Simulation summary

- the hcp Ru(0001) / Hf-terminated CuAl2-type Hf2Si(110) junction, listed from the bottom up, matched at 4:1 surface cells, strained by up to 2.3%, each crystal's close-packed rows turned from the last one's by 27°: RPBE (remark: the same calculation in r2SCAN missed its lab check; an idealized interface) work of adhesion between the lower Ru and the upper Hf2Si 3.75 J m-2
- bcc W(110) / 1 atomic plane of bcc Mo(110) / bcc W(110) junction, bottom-up, ≤ 0.4% lattice strain, aligned close-packed directions: PBEsol (remark: the same calculation in r2SCAN missed its lab check; an idealized interface) interfacial adhesion energy between the Mo and the upper W 6.78 J m-2
- CsCl-type NiAl(110) / CsCl-type IrAl(110) junction, bottom-up, ≤ 2.3% lattice strain, aligned close-packed directions: r2SCAN (remark: this method missed its lab check; an idealized interface) work of adhesion Wad of the NiAl (lower)/IrAl (upper) interface 3.82 J m-2
- rock-salt TaN(111)–fcc Cu(111) boundary where TaN ends in a plane of Ta atoms, bottom-up sequence, lattice matching 9:13 (surface cells), largest strain 1.2%, in-plane rotation of close-packed rows 14° per successive crystal: r2SCAN (remark: this method missed its lab check; an idealized interface) work of adhesion Wad of the TaN (lower)/Cu (upper) interface 3.99 J m-2
- rock-salt TiN(001) / bcc Mo(110) junction, bottom-up sequence, lattice matching 5:7 (surface cells), largest strain 2.6%, in-plane rotation of close-packed rows 9° per successive crystal: r2SCAN (remark: this method missed its lab check; an idealized interface) work of adhesion Wad of the TiN (lower)/Mo (upper) interface 2.66 J m-2
- hcp Ru(0001) / L12 Ni3Si(111) junction, bottom-up sequence, lattice matching 13:4 (surface cells), largest strain 0.2%, in-plane rotation of close-packed rows 14° per successive crystal: r2SCAN (remark: this method missed its lab check; an idealized interface; it has moments that may be an artifact) work of adhesion between the lower Ru and the upper Ni3Si 3.95 J m-2
- coincidence interface of Ru(0001) with Si-terminated 3C-SiC(111), 4:3 supercell match, relative rotation 30°, with the strain (1.4% and 1.4%) applied to SiC: r2SCAN (remark: this method missed its lab check; an idealized interface) work of adhesion (W_adh) 4.11 J m-2
- fcc Cu(111) / 1 atomic plane of bcc Ta(110) / fcc Cu(111) junction, layers given from bottom to top, coincidence supercell of 14:10:14 surface cells, strain ≤ 2.1%, close-packed directions rotated by 9° then 9° from one crystal to the next, both leads in the same orientation: PBEsol (remark: the same calculation in r2SCAN missed its lab check; an idealized interface; a layer is distorted or partly rebuilt; a lower structure may exist) interfacial adhesion energy between the Ta and the upper Cu 4.15 J m-2